Computed values

Within r2SCAN (VASP), selenium replacing silicon at the intrinsic stacking fault on the (111) plane in cubic Si (Fd-3m) (charge state 0) is found to have a V_rel (far from the fault) of 4.2 Å3.